{"compound": "Fe3Co2NiSi2", "space_group": "R3m", "system": "double counting: fixed, bands: pbesol, kelvin: 600", "method": "PBEsol+DMFT at 600 K with a fixed double counting, paramagnetic, with an assumed rate for phonons", "electrical resistivity ρ of the paramagnetic phase at 600 K from DMFT [μΩ·cm]": 175, "DMFT thermopower in the paramagnetic state at 600 K [μV/K]": -32}